DFT results

## tetragonal Sm2O2Te (103)/tetragonal bismuth oxyselenide (103) interface
r²SCAN+rVV10 results
work of separation (WoS): 1.62 J/m^2
closest atomic contact across the interface: 2.25 Å
interface dipole: -0.22 eV

## PdGe(001)/Ge(111) contact with C dopant atoms on interfacial Ge sites, 1.2×10¹⁴ per cm²
r2SCAN results
remark: another sort of site lies lower; an idealized interface; this method failed its lab check
energy of the substitutional solute deep inside the Ge region, relative to the primary interface site: 0.56 eV
energy change on moving the solute from the main interface site to a substitutional site in the 6th Ge atomic layer: 0.52 eV
energy at the substitutional site in the third Ge atomic layer relative to the main interface site: 0.31 eV
energy for Ge-site substitution in the second atomic layer of Ge with respect to the main interfacial site: 0.12 eV
energy on the substitutional site in the first atomic layer of Ge relative to the main interface site: 0.00 eV
energy at the Ge site in bulk PdGe relative to the main interface site: 2.03 eV

## cubic magnesium aluminate (110)/cubic nickel monoaluminide (110) interface
r²SCAN+rVV10 results
remark: this method missed its lab check
film k-value (static, out-of-plane): 7.92

## P3221 SiO2(01-11) on Fm-3m Mg2Sn(110)
r²SCAN+rVV10 with HSE06 band edges results
valence band step from Mg2Sn to SiO2: -5.54 eV
conduction band step from Mg2Sn to SiO2: 2.28 eV